DFT (r2SCAN) gives MnBa2Se2F2 (P-4m2, #115) a spacing between the uppermost valence band and the next one of like spin of 0.00 eV. r2SCAN+U predicts that Sr3MnNb2O9 (P-3m1) has a spacing between the uppermost valence band and the next one of like spin of 0.01 eV. r2SCAN+U gives MnNa2P5O15 (P21/m, #11) a spacing between the uppermost valence band and the next one of like spin of 0.00 eV. r2SCAN+U predicts that Mn2CaF6 (P42/mnm, #136) has a spacing between the uppermost valence band and the next one of like spin of 0.00 eV. r2SCAN+U+rVV10 predicts that MnBr2 (P-3m1, #164) has a spacing between the uppermost valence band and the next one of like spin of 0.00 eV. r2SCAN+U predicts that MnAlF5 (Immm) has a spacing between the uppermost valence band and the next one of like spin of 0.64 eV. DFT (r2SCAN) predicts that Tb3CeNa4S8 (R-3m, #166) has a spacing between the uppermost valence band and the next one of like spin of 2.04 eV and an E_VBM − E_VBM(opposite spin) of 2.02 eV. DFT (r2SCAN) gives IrAuAc2O8 (P-1, #2) a spacing between the uppermost valence band and the next one of like spin of 0.13 eV. DFT (r2SCAN) gives Cu2DyGdO2S2 (P4mm, #99) a spacing between the uppermost valence band and the next one of like spin of 0.00 eV. DFT (r2SCAN) gives Pu3TlK4O12 (Fmmm, #69) a spacing between the uppermost valence band and the next one of like spin of 0.09 eV. DFT (r2SCAN) gives CuAgF5 (P-1, #2) a spacing between the uppermost valence band and the next one of like spin of 0.54 eV. DFT (r2SCAN) predicts that TiCuLaBaO6 (Pmma, #51) has a spacing between the uppermost valence band and the next one of like spin of 0.00 eV. r2SCAN+U gives NiGaTeO6 (P-31c) a spacing between the uppermost valence band and the next one of like spin of 0.00 eV. r2SCAN+U gives Sr2TiVO6 (C2/m) a spacing between the uppermost valence band and the next one of like spin of 1.36 eV. r2SCAN+rVV10 predicts that cubic ReK2Cl6 has a spacing between the uppermost valence band and the next one of like spin of 0.21 eV. DFT (r2SCAN) gives Ta3GdO9 (P-1, #2) a spacing between the uppermost valence band and the next one of like spin of 0.02 eV. DFT (r2SCAN) predicts that PdAg2F8 (C2/m, #12) has a spacing between the uppermost valence band and the next one of like spin of 0.00 eV. r2SCAN+rVV10 gives TlCu2TcCl8 (P-1) a spacing between the uppermost valence band and the next one of like spin of 0.22 eV. r2SCAN+U predicts that MgMnVP2O8F2 (P1, #1) has a spacing between the uppermost valence band and the next one of like spin of 0.22 eV. DFT (r2SCAN) predicts that ZnAgLiF6 (P42nm, #102) has a spacing between the uppermost valence band and the next one of like spin of 0.00 eV. r2SCAN+U predicts that SnSc2FeO6 (P1, #1) has a spacing between the uppermost valence band and the next one of like spin of 1.21 eV. r2SCAN+U+rVV10 gives PdFe2CsCl8 (C2/m, #12) a spacing between the uppermost valence band and the next one of like spin of 0.35 eV. r2SCAN+rVV10 predicts that OsAuBr6 (C2/m, #12) has a spacing between the uppermost valence band and the next one of like spin of 0.00 eV. r2SCAN+U+rVV10 gives MnTl2Cl6 (Fm-3m, #225) a spacing between the uppermost valence band and the next one of like spin of 0.00 eV. r2SCAN+U+rVV10 predicts that NiCuCsCl6 (C2, #5) has a spacing between the uppermost valence band and the next one of like spin of 0.09 eV and an E_VBM − E_VBM(opposite spin) of 0.01 eV. DFT (r2SCAN) gives GdBaLiO3 (Cmcm, #63) a spacing between the uppermost valence band and the next one of like spin of 0.00 eV. r2SCAN+U gives RaCoF6 (C2/m) a spacing between the uppermost valence band and the next one of like spin of 0.02 eV. DFT (r2SCAN) gives Zr3NpBa4O12 (Im-3m, #229) a spacing between the uppermost valence band and the next one of like spin of 0.00 eV. r2SCAN+U gives Ga2CoTeO8 (Cmmm, #65) a spacing between the uppermost valence band and the next one of like spin of 0.24 eV. DFT (r2SCAN) gives MnLa4OS6 (P63mc, #186) a spacing between the uppermost valence band and the next one of like spin of 0.00 eV. r2SCAN+rVV10 predicts that Zr3SeCl7 (P3m1, #156) has a spacing between the uppermost valence band and the next one of like spin of 0.00 eV. DFT (r2SCAN) gives Cu2EuBaSe2F2 (P4mm, #99) a spacing between the uppermost valence band and the next one of like spin of 0.00 eV and an E_VBM − E_VBM(opposite spin) of 1.30 eV.